transition-state theory on r²SCAN+rVV10 (no better than guessing on published processes) gives the initial uptake of bis(tert-butylimido)bis(dimethylamido)molybdenum with no inhibitor on clean Mo(110) vs. AlN(0001) with 75% of the top-layer Al atoms capped by NH2 and the other 25% by NH3 (precursor at 10 Pa) (remark: this method missed its lab check on sticking probabilities; first steps on ideal surfaces, not a film's selectivity; this approach missed its lab check on selectivity; uptake on AlN may be too low; uptake on Mo(110) may be too high) a log10 of the uptake rate on Mo(110) over that on AlN (150 °C) of 13.9, a log10 of the uptake rate on Mo(110) over that on AlN (250 °C) of 13.1 and a log10 of the uptake rate on Mo(110) over that on AlN (350 °C) of 12.5.